Simulation summary

When SiGe (F-43m) with S on 1.56% of the Si sites (3.7×10²⁰ cm⁻³) (ordered alloy, periodic array of neutral dopants, at the undoped r2SCAN lattice, site symmetry -43m, no spin-orbit coupling) is calculated with r2SCAN (remark: not checked against measurements; another form is close in energy, and other methods may prefer it; its carriers are neither clearly free nor bound), the energy of the conduction valley at L relative to the band edge (undoped host) is 0.421 eV. When an O atom (bonded to 3 Ga at 1.87 to 1.91 Å) in amorphous Ga-Zn oxide (Ga:Zn = 2:1) (defect-free, quenched sample 6) is calculated with HSE06 on r2SCAN geometries (remark: such values missed their lab check; a learned potential made the glass), the quadrupole coupling C_Q of ¹⁷O is 5.12 MHz.